Calculated properties

formula; case; functional; remark; result
Si(111) with one H on each top Si atom; etch step (*Si)3SiCl + Cl2(g) → (*Si)2SiCl2 + *SiCl (Cl2 breaking the Si-Si back bond), 1.15 nm² cell; HSE06-D3(BJ)//r2SCAN+rVV10; "r2SCAN+rVV10 missed its lab check on barriers; a ligand bridges two atoms, which the equation doesn't show; a lower path may exist; other bonds change too"; reverse activation energy 1.14 eV
OH-covered SiO₂ (101) surface (α-cristobalite model) with 4.9 (Si-O)3Si-OH groups per nm²; "etch step (*CH2)2(*O)SiF + H(g) → (*CH2)(*O)SiF• + *CH3 (H• breaking the Si-C back bond, from the C side; CH2 in place of two of the site's O neighbours), 1.63 nm² cell"; ωB97M-V//r2SCAN+rVV10 with a CCSD(T) cluster correction; "this method missed its lab check on barriers; semilocal DFT tends to lower or remove radicals' barriers; the product probably lies well above its usual form"; reverse activation energy 1.53 eV
regular Si-O bond near the interface of SiO2 on Si0.75Ge0.25(001) strained to Si; 0.6 Å into the Si0.75Ge0.25 from interface 1, total charge 0, reaction: Si-O + H2O → Si-OH + H-O; hybrid DFT (HSE06); "one path at one site in one model; the products have a lower arrangement; not checked against measurements"; "reverse activation energy 0.25 eV; reaction energy (negative = exothermic) 1.33 eV"
H-terminated Si(110) except at the reaction site; "reaction Ge2H6(g) → GeH3* + GeH3* (dissociative adsorption; GeH3 goes to the Si atom and GeH3 to the Ge atom) at two bonded surface atoms (bare Si and bare Ge), 1.25 nm² cell"; rev-vdW-DF2//r2SCAN+rVV10; "r2SCAN+rVV10 missed its lab check on barriers; other bonds change too; the product isn't quite the equation's"; reverse activation energy 0.79 eV
HfO₂(1̄11) (monoclinic phase, bare surface); "etch step *HfF + HF(g) → *HfF-F + H (on 1 O) (HF splitting its H-F bond; once the site has reacted with 1 HF), 1.31 nm² cell"; HSE06-D3(BJ)//r2SCAN+rVV10; "not checked against measurements; a higher saddle may lie on the way; the saddle covers only a later part of the step; the saddle covers only part of the step"; reverse activation energy 0.01 eV
NH₂/NH-terminated β-Si₃N₄(0001) (6.0 and 6.0 nm⁻², respectively); etch step (*N)2(*NH)Si(NH2) + HBr(g) → (*N)2(*NH)SiBr + NH3(g) (HBr replacing NH2), 1.50 nm² cell; ωB97M-V//r2SCAN+rVV10 with a CCSD(T) cluster correction; "r2SCAN+rVV10 missed its lab check on barriers; a higher saddle may lie on the way; the saddle covers only a later part of the step; the saddle covers only part of the step"; reverse activation energy from the adsorbed products 1.61 eV
O-vacancy defect near the interface of an amorphous SiO₂ film on amorphous InGaZnO₄ (model #2); 1.8 Å into the amorphous SiO2 from interface 1, total charge 0, reaction: Si-Si + HF → Si-F + H-Si; HISS; "one path at one site in one model; may include a change elsewhere in the stack; not checked against measurements"; reverse activation energy 4.25 eV